DFT results

Crystal & Symmetry & System & Theory & Remark & Result \\
\hline
tetragonal V3Te2 & I4/mmm, #139 & nanosheet, 3-layer-thick film & LDA & - & work function 4.1 eV \\
(010)-oriented orthorhombic LuSeO3Cl surface & Pnma, #62 & t_film = 6.8 Å & r2SCAN & - & surface energy 0.5 J/m2 \\
trigonal Li6SnSi2F18 & P3, #143 & - & SevenNet-l3i5+D3(BJ) (machine-learned potential) & - & energy of mixing from Li2SnF6 and Li2SiF6 in the P321 structure 4.271 meV/atom \\
(11-20)-oriented hexagonal MnCuGa surface & P-6m2, #187 & t_film = 10.2 Å & HSEsol & doubtful: it includes the strain energy of another functional's geometry & surface energy 1.4 J/m2 \\
NbCuAl2 & P4/mmm & Pd substituting for Cu, 1 in 8 & vdW-DF3-opt1 & - & density of states within about 0.4 eV of the Fermi level 0.317 states/eV per atom \\
NaH & Fm-3m & neutral H vacancy, 54-atom cell & r2SCAN & - & mean outward shift of the defect site's first shell of neighbours 0.055 Å; largest shift of a host atom 0.055 Å \\
kagome metal potassium vanadium antimonide & - & v_Sb^{0} (6-fold site), 27-atom simulation cell, with respect to the elemental phases & PBEsol & - & formation energy 3.7 eV \\
monoclinic NiGeP3 & Cc, #9 & V_Ni^{0}, 30-atom simulation cell, with respect to the elemental phases & r²SCAN+rVV10 & - & formation energy 2.1 eV \\
(10-10)-oriented hexagonal Ca2Mg3Zn surface & P63/mmc, #194 & t_film = 15.9 Å & LDA & - & density of states within about 0.2 eV of the Fermi level 0.661 states/eV per atom \\
PdSe2 & Pa-3 & O substituting for Se, 1 in 16 & HSE06 & - & density of states within about 0.4 eV of the Fermi level 0.444 states/eV per atom \\
WAl5 & P-1 & neutral Al vacancy (next to 9 Al and 3 W), 36-atom cell & PBEsol & - & density of states within about 0.4 eV of the Fermi level 0.206 states/eV per atom \\
rhombohedral Mn4As6S3 & R3m, #160 & - & SCAN & doubtful: the average over energy may be far from the value at the Fermi level itself, and can even change the other way & density of states within about 0.4 eV of the Fermi level 0.229 states/eV per atom \\
BaRuZnP & - & (100) film, about 8 Å thick (on the ordered crystal's own axes), with Os for the outermost Ru & TASK & - & work function 2.3 eV \\
(100)-oriented monoclinic Zn2Ga2Al3 surface & C2/m, #12 & t_film = 22.8 Å & BLYP & - & density of states within about 0.2 eV of the Fermi level 0.368 states/eV per atom \\
(110)-oriented monoclinic Pt2Pd2Sn surface & C2/m, #12 & t_film = 10.2 Å & rev-vdW-DF2 & doubtful: it includes the strain energy of another functional's geometry & surface energy 1.9 J/m2 \\
monoclinic Li3BiO4 & P2/c, #13 & V_O^{0} (5-fold site), 32-atom simulation cell, with respect to the elemental phases & r2SCAN & - & formation energy 2.4 eV \\
CaLaPt4 & F-43m & Ni substituting for Pt, 1 in 16 & r²SCAN+rVV10 & - & density of states within about 0.4 eV of the Fermi level 0.570 states/eV per atom \\
(100)-oriented tetragonal IrNiSi surface & P4/nmm, #129 & t_film = 12.2 Å & TM & - & density of states within about 0.2 eV of the Fermi level 0.808 states/eV per atom \\
Ti5Mo2C7 & R-3m & - & OFR2 & - & density of states within about 0.4 eV of the Fermi level 0.285 states/eV per atom \\
ScTi3 & Cmcm & (001) surface, 7.0 Å film & LDA & doubtful: it includes the strain energy of another functional's geometry & surface energy 2.1 J/m2 \\
tetragonal Ca2MgZn4Al3 & P-4m2, #115 & Zn_Al^{0} (5-fold site), 30-atom simulation cell, with respect to the elemental phases & MS0 & doubtful: it includes the strain energy of another functional's geometry & formation energy 0.0 eV \\
orthorhombic aluminum tetraoxycarbide (Al4CO4) & Cmc21, #36 & Co_Al (site 3 of 3), 1/16 substitution & HSE06 & - & lattice constant a 5.735 Å; lattice constant b 8.571 Å; lattice constant c 9.131 Å; mean distance from the doped site to its 4 nearest neighbours 1.928 Å; change in volume per atom 0.612 % \\
tetragonal Nb3Si2 & P4/mbm, #127 & - & r²SCAN+SOC & - & density of states within about 0.4 eV of the Fermi level 0.539 states/eV per atom \\
Mn2Bi3 & - & (0001)-oriented slab, roughly 9 Å in thickness, outermost Mn sites occupied by Re & PBEsol & doubtful: the pseudopotential, basis or grid may have caused an error & mean distance to the nearest neighbour 2.536 Å; height between the outermost atoms 7.272 Å; distance from a replaced site to the nearest atom of the rest of the film 2.101 Å \\